Calculated properties

With rVV10, we obtain for a Sb substitutional on Se (Sb(Se)) (site 3 of 7) in trigonal Ta2W2SSe7 (P3m1) (1 out of 21) a substitution energy of 2.03 eV. With optB88-vdW, we obtain for an As substitutional on Sn (As(Sn)) in tetragonal RuSn2 (I4/mcm) (1 out of 16) (remark: doubtful: it includes the strain energy of another functional's geometry) a substitution energy of -0.12 eV. With HSE06+D3(BJ), we obtain for a Sb substitutional on Te (Sb(Te)) (site 1 of 2) in trigonal Zr3SSe3Te2 (P3m1) (1 out of 8) a substitution energy of 1.54 eV. With rSCAN, we obtain for a B substitutional on Al (B(Al)) in tetragonal InGa2AlSb4 (I-42m) (1 out of 5) (remark: doubtful: it includes the strain energy of another functional's geometry) a substitution energy of 1.87 eV. With HSE06, we obtain for an In substitutional on Sn (In(Sn)) in monoclinic Sn2Si3C2Ge3 (C2) (1 out of 6) (remark: doubtful: it includes the strain energy of another functional's geometry) a substitution energy of 0.49 eV. Calculations on a Mg substitutional on Zn (Mg(Zn)) in trigonal HfCuZn (P31m) (1 out of 9) with r²SCAN+D3(BJ)-ATM yield a substitution energy of 0.77 eV. With MACE-MPA-0 (machine-learned potential), we obtain for a Ti substitutional on Ca (Ti(Ca)) in rhombohedral Ca2RhIn3 (R-3m) (1 out of 8) a substitution energy of 1.57 eV. Calculations on a Bi substitutional on Se (Bi(Se)) (site 2 of 6) in monoclinic ordered In1.5Al0.5Se3 (Cm) (1 out of 18) with PET-OMat-S (machine-learned potential) (remark: doubtful: it includes the strain energy of another functional's geometry) yield a substitution energy of 1.35 eV.